First-principles data

When monoclinic (P21/c) Hf0.5Zr0.5O2 with In on 12.5% of the cation sites and Ta on 12.5% of the cation sites (stress-free, one quasi-random Hf12Zr12In4Ta4O64 cell) is calculated with r2SCAN+rVV10 (remark: not checked against measurements), the minimum pseudocubic lattice parameter is 5.097 angstrom, the middle pseudocubic lattice parameter is 5.197 angstrom and the longest cell edge in the pseudocubic setting is 5.262 angstrom.